Calculated properties

When trigonal SnPbGe2 in #156 is calculated with PET-OMAD-S (machine-learned potential), the minimum optical phonon frequency ω_min at the Γ point (imaginary modes negative) is 22.76 cm⁻¹.